crystal; symmetry; method; hole effective mass m_h* harmonically averaged over directions [m0]
ScAl4P3Se3; Pmm2; r2SCAN+D3(BJ)-ATM; 0.852